Calculated properties

formula; space group; case; method; surface formation energy [J/m2]
Nb6Mo5Cu; Immm; (001) surface, 20.2 Å film; PET-OMat-S (machine-learned potential); 2.56